DFT results

With r²SCAN on r²SCAN+rVV10 geometries, we obtain for the adsorbed product of the step MeOH → OMe* + H* (MeOH dissociates at a bond to H) on Ru(0001), with a quarter layer of O in hcp hollows (2×2) (coverage 0.99 per nm²) (remark: the product may have lower forms) a WF after adsorption of 4.67 eV.
With r²SCAN on r²SCAN+rVV10 geometries, we obtain for reacted AlMe3 (split into C2H5Al (on Ta), H (on Ta) and CH3 (on Ta)) on clean Ta(110) (θ = 0.81 nm⁻²) (remark: other products may be lower) a WF after adsorption of 4.36 eV.
With r²SCAN on r²SCAN+rVV10 geometries, we obtain for intact adsorbed CH3 on bare Mo(110) (coverage 0.89 per nm²) a WF after adsorption of 4.35 eV.
With r²SCAN on r²SCAN+rVV10 geometries, we obtain for intact adsorbed HI on clean Ir(111) (θ = 0.98 nm⁻²) (remark: at best metastable, as a reacted form is lower) a WF after adsorption of 4.72 eV.